compound, case, functional, remark, shortest adsorbate-surface Ir-Ir bond length [Å], shortest C–Ir bond length between adsorbate and surface [Å], shortest Cl–Ir bond length between adsorbate and surface [Å], d_max(Ir-C) within the adsorbate [Å], d_max(C-O) within the adsorbate [Å], internal Ir-Cl bond length of the adsorbate [Å]
IrCl(CO)3 adsorbed on the Ir(111) surface precovered with 3.9 × 10^14 C2H5/cm², slab cell with a surface area of 1.03 nm², rev-vdW-DF2, "the layer rearranges into a higher form than its reference, and a lower one may exist; an adsorbed state may be short-lived; it may split as it lands", 2.66, 2.00, 2.42, 2.04, 1.19, 2.66